1. Nb$_{2}$InF$_{11}$ (Ibam): r²SCAN (remark: has imaginary modes) most imaginary phonon frequency -30 cm-1, highest phonon frequency 709 cm-1, highest longitudinal phonon frequency at gamma 709 cm-1
2. Ru$_{6}$Bi$_{4}$O$_{19}$ (P1): r²SCAN (remark: has imaginary modes) most imaginary phonon frequency -11 cm-1
3. Cu$_{2}$AsSeS$_{2}$ (Cmc2$_{1}$): r²SCAN (remark: has imaginary modes) most imaginary phonon frequency -24 cm-1, highest phonon frequency 323 cm-1
4. HfAgF$_{5}$ (Immm): r²SCAN (remark: has imaginary modes) most imaginary phonon frequency -19 cm-1, highest phonon frequency 657 cm-1, highest longitudinal phonon frequency at gamma 623 cm-1
5. Ca2NiRhO6 (C2/m): r2SCAN+U (remark: has imaginary modes) most imaginary phonon frequency -130 cm-1
6. Cu$_{2}$CaSiS$_{4}$ (I$\bar{4}$2m): r²SCAN (remark: has imaginary modes) most imaginary phonon frequency -52 cm-1, highest phonon frequency 552 cm-1, highest longitudinal phonon frequency at gamma 550 cm-1
7. ScLaGeO$_{5}$ (C2/c): r²SCAN (remark: has imaginary modes) most imaginary phonon frequency -25 cm-1, highest phonon frequency 806 cm-1, highest longitudinal phonon frequency at gamma 794 cm-1
8. LuWO4 (I41/a): r2SCAN+U (remark: has imaginary modes) most imaginary phonon frequency -61 cm-1, highest phonon frequency 842 cm-1
9. AlSr$_{3}$SbO$_{7}$ (I4mm): r²SCAN (remark: has imaginary modes) most imaginary phonon frequency -154 cm-1, highest phonon frequency 912 cm-1, highest longitudinal phonon frequency at gamma 871 cm-1
10. BaAg2IrF8 (P2/m): r²SCAN (remark: has imaginary modes) most imaginary phonon frequency -728 cm-1
11. AuYSi (P6$_{3}$/mmc): r²SCAN (remark: has imaginary modes) most imaginary phonon frequency -19 cm-1, highest phonon frequency 366 cm-1
12. W$_{2}$O$_{3}$I$_{4}$ (P2/m): r2SCAN+U+rVV10 (remark: has imaginary modes) most imaginary phonon frequency -45 cm-1